DFT results

CuC4N2H4Cl2, Zn_Cu defect in a sheet, 1 in 4 by r²SCAN → E_vac − E_VBM 5.92 eV
monoclinic ordered ZrSe1.5Te0.5 (Cc, No. 9), nanosheet, 1 layer by HSE06+D3 → E_vac − E_VBM 5.67 eV
(100) orthorhombic RaAg2SnSe4 surface (I222, No. 23), 10.5 Å film by HISS (remark: doubtful: the cells may differ in a second way, such as a distortion that only some of them made, so their differences needn't come from the stated change) → E_vac − E_VBM 6.05 eV
(100) monoclinic ordered AgAlS0.5Se1.5 surface (C2, No. 5), 10.8 Å film by rVV10 → E_vac − E_VBM 6.26 eV